DFT results

Calculations on Al1 F2 O6 P2 Rb1 (P-3m1) with r²SCAN yield an ion-clamped dielectric constant (r²SCAN) of 2.20.
With HSE06+D3, we obtain for CuAu-ordered GaAlAs<sub>2</sub> (P-4m2) a mean atomic volume of 22.1 Å3/atom.
With r²SCAN, we obtain for a neutral O vacancy in Sr2GaNbO6 (I4/m) (O-rich) a formation enthalpy of 5.87 eV.
With the study of a defect (r²SCAN+rVV10, against HSE06's band edges), we obtain for a H interstitial in I6 In2 Zr1 (P2<sub>1</sub>/c) an E<sub>form</sub> (mid-gap Fermi level, growth conditions favoring the defect) of 1.71 eV.
Calculations on a (001) slab of Cd1 I1 (C2/m) with r²SCAN+D4 yield an ionization potential of 5.70 eV.
Calculations on GaAs with 10^16.95 beryllium dopant atoms per cubic centimetre, synthesized at 750 °C with the anion share set to 0.4 with VASP (PBEsol with hybrid band edges) yield a log₁₀ of the hole density in cm⁻³ of 16.93, a log₁₀(compensating charge density/cm⁻³) of 12.95, a log10 of the solubility limit in cm⁻³ of 19.75 and a thermodynamic supersaturation of -1.14 eV.
Calculations on NiPdGe2 (Pmn21) with r²SCAN yield a D<sub>calc</sub> of 8.71 g/cm3, an energy above the convex hull of competing phases of 45 meV per atom, an E<sub>coh</sub> per atom of 4.42 eV atom⁻¹ and a DOS(E<sub>F</sub>) of 0.28 per eV per atom.
With r²SCAN+rVV10, we obtain for a (110) slab of Tc1 W1 Zr2 (Fm-3m) a work function φ of 4.44 eV.
With r²SCAN, we obtain for Ba2CdF6 (Immm) a D<sub>calc</sub> of 5.33 g/cm3 and an E<sub>coh</sub> per atom of 4.72 eV atom⁻¹.
Calculations on KSnCl3 (P212121) with r²SCAN+rVV10 yield a D<sub>calc</sub> of 3.09 g/cm3, an energy above the convex hull of competing phases of -3 meV per atom and an E<sub>coh</sub> per atom of 3.34 eV atom⁻¹.
With r²SCAN, we obtain for Al1 Ge1 Nb2 Sb2 (Amm2) a formation enthalpy of -0.20 eV atom⁻¹.
With our DFT code (PBEsol), we obtain for ZrO2: monoclinic ZrO2 with 3 O removed, in charge state +1, structure 3e0a90 an E − E<sub>start</sub> of 0.26 eV.